First-principles data

Calculations on SrCa₄Mg (P4/mmm, no. 123) with HSE12s yield a theoretical energy band gap of 0.00 eV.
With hybrid DFT (HSE06), we obtain for a thin film exposing the (110) face of Rb₃Bi (approximately 10 Å thick, with Na on the outermost Rb sites) a theoretical energy band gap of 0.00 eV.
With GAM, we obtain for TlMnAsI₆ (11-20) (P312, no. 149) (thickness t = 3.7 Å) a theoretical energy band gap of 1.70 eV.
Calculations on a sheet of PbMn2I6 (C2/m) (2 layers) with HSE06+D3 yield a theoretical energy band gap of 3.55 eV.
Calculations on In₅CP₄ (I4/m, no. 87) with DFT (r2SCAN) yield a theoretical energy band gap of 0.00 eV.
With DFT (LDA), we obtain for a sheet of MoTe2 (P63mc) (3 layers) a theoretical energy band gap of 0.90 eV. Experiment gives MoTe2 (phase not stated) an optical gap of 1.1 eV (monolayer, approximate optical transition energy).
With DFT (LDA), we obtain for Cs2AgCoCl6 (P-3m1) a theoretical energy band gap of 0.82 eV.
With TASK, we obtain for Sn₃Sb₆Te₇Se₅ (P1, no. 1) a theoretical energy band gap of 0.67 eV.